Calculations on the Ni(NO)_ads → Ni_ads + NO_ads step on the Si-terminated NiSi2(111) surface with rev-vdW-DF2 yield a stretched Ni-N bond length in the TS geometry (bond breaking) of 2.65 Å, a magnitude of the TS imaginary frequency with the slab atoms held fixed of 102 1/cm, a total net Bader charge of the adsorbed species in the TS geometry of -1.83 e and a ZPE difference between transition state and initial state of -0.04 eV. Calculations on the reaction Ni(iPr-amd)2* + H* → Ni(iPr-amd)* + HiPr-amd* on Al/Ni-terminated NiAl(110) (HiPr-amd: N,N'-diisopropylacetamidine, iPr-amd: N,N'-diisopropylacetamidinate) with rev-vdW-DF2 (remark: the saddle is only one stage's, and another may be higher; DFT didn't follow the whole path) yield a stretched Ni-N bond length in the TS geometry (bond breaking) of 1.99 Å, a nitrogen-hydrogen distance in the activated complex (bond being formed) of 1.46 Å, a magnitude of the TS imaginary frequency with the slab atoms held fixed of 1149 1/cm, a total net Bader charge of the adsorbed species in the TS geometry of -0.69 e and a ZPE difference between transition state and initial state of -0.03 eV.